optB88-vdW//rev-vdW-DF2 run on loss of one Cl atom from adsorbed Al(C2H5)3Cl to the surface, forming Al(C2H5)3* and Cl*, on Al-terminated CuAl2(001) (θ phase) (remark: the same calculation in rev-vdW-DF2 missed its lab check; the saddle is mainly another motion than the bond's breaking) finished: activation barrier from the adsorbed reactant = 0.45 eV
RPBE//rev-vdW-DF2 run on elementary step CH2C(CH)O* + * → CH2CO* + CH* on Ir(111) finished: activation barrier from the adsorbed reactant = 0.50 eV
rev-vdW-DF2 run on Mo(CH2CHCH)_ads → Mo_ads + CH2CHCH_ads on molybdenum (110) (remark: this method missed its lab check) finished: activation barrier from the adsorbed reactant = 0.36 eV
optB88-vdW//rev-vdW-DF2 run on dissociation of adsorbed CH3CCHCCH2 into adsorbed CH2CCHCCH2 and H on the Al/Sc-terminated Al3Sc(111) surface (remark: the same calculation in rev-vdW-DF2 missed its lab check) finished: activation barrier from the adsorbed reactant = 0.88 eV
optB88-vdW//rev-vdW-DF2 run on SiF3I* → SiF2I* + F* on Ru/Si-terminated RuSi(110) with the CsCl structure (remark: the same calculation in rev-vdW-DF2 missed its lab check; only an estimate, as no saddle converged) finished: activation barrier from the adsorbed reactant = 1.04 eV, energy of the transition state relative to the gas-phase reactant = 0.47 eV
r2SCAN+rVV10//rev-vdW-DF2 run on the reaction SiCl2F2* → SiCl2F* + F* on Si-terminated Mo3Si(110) (remark: the same calculation in rev-vdW-DF2 missed its lab check; DFT didn't follow the whole path) finished: activation barrier from the adsorbed reactant = 0.34 eV, energy of the transition state relative to the gas-phase reactant = -0.05 eV
r2SCAN+rVV10//rev-vdW-DF2 run on reaction C2H2* → 2 CH* on N-terminated ε-TaN(10-11) (remark: the same calculation in rev-vdW-DF2 missed its lab check; a much lower path may exist) finished: activation barrier from the adsorbed reactant = 2.44 eV, energy of the transition state relative to the gas-phase reactant = -1.53 eV
optB88-vdW//rev-vdW-DF2 run on elementary step CH2NC* + * → CH2* + CN* on Cu(111) (remark: the same calculation in rev-vdW-DF2 missed its lab check) finished: activation barrier from the adsorbed reactant = 1.18 eV
optB88-vdW//rev-vdW-DF2 run on reaction H2* → 2 H* on Si-terminated C54-TiSi2(111) precovered with 8.8 Si per nm², 1.36 nm² cell (remark: the same calculation in rev-vdW-DF2 missed its lab check on clean surfaces' barriers; DFT didn't follow the whole path) finished: activation barrier from the adsorbed reactant = 0.87 eV, reverse activation barrier from the separately adsorbed products = 1.19 eV, energy of the transition state relative to the gas-phase reactant = 0.80 eV
optB88-vdW//rev-vdW-DF2 run on scission of SiClI* into SiI* and Cl* on the (011) face of IrSi terminated by Si (axes b < a < c) (remark: the same calculation in rev-vdW-DF2 missed its lab check) finished: activation barrier from the adsorbed reactant = 0.46 eV
optB88-vdW//rev-vdW-DF2 run on the reaction SiClN(CH3)2* → SiN(CH3)2* + Cl* on Ni/Si-terminated NiSi(111) (remark: the same calculation in rev-vdW-DF2 missed its lab check; the surface itself rearranges) finished: activation barrier from the adsorbed reactant = 0.71 eV
RPBE//rev-vdW-DF2 run on dissociation of adsorbed SiCl3N(CH3)2 into SiCl2N(CH3)2* and Cl* on Si-terminated CoSi2(111) (remark: the reactant is unbound in this method, so this means little) finished: activation barrier from the adsorbed reactant = 1.32 eV
optB88-vdW//rev-vdW-DF2 run on dissociation of adsorbed SiCl3F into SiCl2F* and Cl* on Si-terminated NiSi2(111) (remark: the same calculation in rev-vdW-DF2 missed its lab check) finished: activation barrier from the adsorbed reactant = 0.74 eV, energy of the transition state relative to the gas-phase reactant = 0.24 eV
r2SCAN+rVV10//rev-vdW-DF2 run on cyclo[C(CH(CH3)2)CHCHC(CH3)(O)CHCH]* → cyclo[C(CH(CH3)2)CHCC(CH3)(O)CHCH]* + H* on Ru(10-15) (remark: the same calculation in rev-vdW-DF2 missed its lab check) finished: activation barrier from the adsorbed reactant = 0.58 eV
r2SCAN+rVV10//rev-vdW-DF2 run on CH3C(CH2)OH(a) → CH2C(CH2)OH(a) + H(a) on the Ni(111) facet (remark: the same calculation in rev-vdW-DF2 missed its lab check) finished: activation barrier from the adsorbed reactant = 0.73 eV, energy of the transition state relative to the gas-phase reactant = -0.56 eV
rev-vdW-DF2 run on reaction Rh(acac)3* → Rh(CH3C(O)CHC(CH2)O)(acac)2* + H* on Rh(111) precovered with 5.1 H per nm², 1.57 nm² cell, acac: acetylacetonate (remark: this method missed its lab check on clean surfaces' barriers) finished: activation barrier from the adsorbed reactant = 0.43 eV, energy of the transition state less that on the clean surface, both relative to the gas = 0.14 eV
rev-vdW-DF2 run on N2* → 2 N* on the Si-terminated (10-12) surface of NbSi2 (remark: this method missed its lab check) finished: activation barrier from the adsorbed reactant = 0.60 eV, energy of the transition state relative to the gas-phase reactant = 0.15 eV
optB88-vdW//rev-vdW-DF2 run on the reaction CH2NH2* → CH2NH* + H* on Al-terminated γ-TiAl(110) (remark: the same calculation in rev-vdW-DF2 missed its lab check) finished: activation barrier from the adsorbed reactant = 1.04 eV
optB88-vdW//rev-vdW-DF2 run on surface reaction CHC_ads → CH_ads + C_ads at the Si-terminated (110) surface of Mo5Si3 (remark: the same calculation in rev-vdW-DF2 missed its lab check; the barrier may be far too high, as the path may not begin at the reactant's lowest pose) finished: activation barrier from the adsorbed reactant = 1.73 eV
RPBE//rev-vdW-DF2 run on adsorbed HI splitting into H* and I* on Si-terminated MnP-type RhSi(011) (cell axes ordered b < a < c) (remark: the saddle is mainly another motion than the bond's breaking) finished: activation barrier from the adsorbed reactant = 0.00 eV, energy of the transition state relative to the gas-phase reactant = 0.07 eV
optB88-vdW//rev-vdW-DF2 run on reaction SiCl4* → SiCl3* + Cl* on Si-terminated PtSi(011) (axes b < a < c) precovered with 15.8 Si per nm², 1.58 nm² cell (remark: the same calculation in rev-vdW-DF2 missed its lab check on clean surfaces' barriers; the search may have missed a lower arrangement of the layer) finished: activation barrier from the adsorbed reactant = 0.58 eV, energy of the transition state relative to the gas-phase reactant = 0.02 eV, energy of the transition state less that on the clean surface, both relative to the gas = -0.01 eV
optB88-vdW//rev-vdW-DF2 run on dissociation of adsorbed CH3NC(CH3)NCH2 into adsorbed CH3NC(CH3)NCH and H on the Al/Ni-terminated NiAl(110) surface (remark: the same calculation in rev-vdW-DF2 missed its lab check) finished: activation barrier from the adsorbed reactant = 0.73 eV, energy of the transition state relative to the gas-phase reactant = -1.68 eV
optB88-vdW//rev-vdW-DF2 run on reaction Ti(CH3)2Cp2* → Ti(CH2)(CH3)Cp2* + H* on Al-terminated Al3Ti(110) (remark: the same calculation in rev-vdW-DF2 missed its lab check; it probably has a faster way to split) finished: activation barrier from the adsorbed reactant = 1.17 eV, energy of the transition state relative to the gas-phase reactant = 0.42 eV
rev-vdW-DF2 run on dissociation of adsorbed SiFI into adsorbed SiF and I on the Co/Si-terminated CoSi(100) surface (remark: this method missed its lab check; the top lies below the separated reactants or products) finished: activation barrier from the adsorbed reactant = 0.23 eV